Calculated properties

LDA predicts that Cr substituting for W (site 1 of 2) in W2VSnS8 (Cm) (1 in 4) (remark: doubtful: it includes the strain energy of another functional's geometry) has an energy of substitution of 0.88 eV.
MACE-MPA-0 (machine-learned potential) gives Ga substituting for Ge in RbGeFBr2 (P21/m) (1 in 6) an energy of substitution of 0.10 eV.
LDA gives the Hg_{Al} defect (site 2 of 2) in calcium monoaluminate (CaAl2O4) (P21/m) (1 in every 16 substituted) (remark: doubtful: it includes the strain energy of another functional's geometry) an energy of substitution of 10.95 eV.
r2SCAN predicts that the Al_{Cd} defect in Na2CdSTe (P3m1) (1 in every 9 substituted) has an energy of substitution of 0.96 eV.
rev-vdW-DF2 predicts that the Mn_{Si} defect in 1T-silicon ditelluride (P-3m1) (1 in every 9 substituted) (remark: doubtful: it includes the strain energy of another functional's geometry) has an energy of substitution of -0.81 eV.
LDA gives the Ni_{Cr} defect in chromium antimony triselenide (CrSbSe3) (Pnma) (1 in every 8 substituted) (remark: doubtful: it includes the strain energy of another functional's geometry) an energy of substitution of 1.07 eV.
r2SCAN gives the Nb_{In} defect in delafossite copper indium oxide (R-3m) (1 in every 7 substituted) an energy of substitution of -0.75 eV.
HSE06 predicts that the Cd_{Si} defect in pentatitanium trisilicide (Ti5Si3) (P63/mcm) (1 in every 12 substituted) has an energy of substitution of 3.26 eV.
vdW-DF gives the In_{Sn} defect in CaSnF6 (Fm-3m) (1 in every 4 substituted) (remark: doubtful: it includes the strain energy of another functional's geometry) an energy of substitution of 2.85 eV.
PBEsol predicts that the Sb_{P} defect in GaAl3PAs3 (P3m1) (1 in every 4 substituted) has an energy of substitution of 1.14 eV.
SevenNet-0 (machine-learned potential) gives In substituting for Sn in Mg7Sn (I4/mmm) (1 in 9) an energy of substitution of 0.11 eV.
PBEsol gives the P_{Se} defect (site 5 of 5) in SnGe5SSe5 (Pm) (1 in every 10 substituted) an energy of substitution of 0.72 eV.